| Formula | Method | Remark | Result |
|---|---|---|---|
| cyclo[CH(SiCl3)CHCHCHCH] adsorbed on Si/Ti-terminated Ti5Si3(0001) | rev-vdW-DF2 | the program warned about an electronic state | change in zero-point vibrational energy (ZPVE) upon adsorption -0.05 eV; q_ads (Bader) -1.23 e; change in work function due to adsorption of one adsorbate per 1.44 nm² -0.22 eV; largest harmonic frequency of the adsorbed species 3103 cm⁻¹ |
| SiH3Br adsorbed on Si-terminated HfSi(210) (axes b < c < a) | rev-vdW-DF2 | some starts fell apart, so it may be short-lived | change in zero-point vibrational energy (ZPVE) upon adsorption -0.01 eV; q_ads (Bader) -0.82 e; change in work function due to adsorption of one adsorbate per 1.07 nm² 0.22 eV; largest harmonic frequency of the adsorbed species 2162 cm⁻¹ |
| cyclo-CH2CH2CH2CH2CH2CH2CHCH adsorption structure on Ir(100) | rev-vdW-DF2 | - | change in zero-point vibrational energy (ZPVE) upon adsorption -0.02 eV; q_ads (Bader) -0.02 e; change in work function due to adsorption of one adsorbate per 1.19 nm² -0.91 eV; largest harmonic frequency of the adsorbed species 2973 cm⁻¹ |
| AlH2Cp adsorbed on Al/Cu-terminated η2-CuAl(001) (axes b < c < a) | rev-vdW-DF2 | - | change in zero-point vibrational energy (ZPVE) upon adsorption 0.05 eV; q_ads (Bader) -0.64 e; change in work function due to adsorption of one adsorbate per 1.23 nm² -0.07 eV; largest harmonic frequency of the adsorbed species 3134 cm⁻¹ |
| ring fragment cyclo[C(CH2CH3)(SiI3)CHCHCHCH] on Ni/Si-terminated NiSi(010), axes b < a < c | rev-vdW-DF2 | - | change in zero-point vibrational energy (ZPVE) upon adsorption 0 eV; q_ads (Bader) -1.29 e; change in work function due to adsorption of one adsorbate per 1.73 nm² -0.12 eV; largest harmonic frequency of the adsorbed species 3089 cm⁻¹ |
| CH3CHCH2 adsorbate on Rh(100) | rev-vdW-DF2 | - | change in zero-point vibrational energy (ZPVE) upon adsorption -0.01 eV; q_ads (Bader) -0.08 e; change in work function due to adsorption of one adsorbate per 1.16 nm² -0.51 eV; largest harmonic frequency of the adsorbed species 3008 cm⁻¹ |
| Al(CH3)2Cp adsorbed on Al-terminated NiAl(100) | rev-vdW-DF2 | an adsorbate's ring lies on the surface, and has nearly left its metal | change in zero-point vibrational energy (ZPVE) upon adsorption -0.08 eV; q_ads (Bader) -2.83 e; change in work function due to adsorption of one adsorbate per 1.0 nm² 0.08 eV; largest harmonic frequency of the adsorbed species 2999 cm⁻¹ |
| SiI3CH3 on Si-terminated Mo5Si3(110) | rev-vdW-DF2 | - | change in zero-point vibrational energy (ZPVE) upon adsorption 0 eV; q_ads (Bader) 0.01 e; change in work function due to adsorption of one adsorbate per 1.01 nm² -0.71 eV; largest harmonic frequency of the adsorbed species 3015 cm⁻¹ |